First-principles data

At the r2SCAN on HSE06 geometries level, B on N's site in h-BN (space group P63/mmc) (at the measured lattice, charge -1, spin 1/2, about C3v symmetry, nucleus: B with 2 N at 1.46 Å and 1 B at 1.57 Å, 1.57 Å from the atom with the most spin, mean of 3 alike) (remark: in a test radical the isotropic part was over 25% off the all-electron value) shows an isotropic ¹¹B hyperfine coupling a of -13.3 MHz and an axial ¹¹B hyperfine coupling b (A∥ = a + 2b) of 5.44 MHz.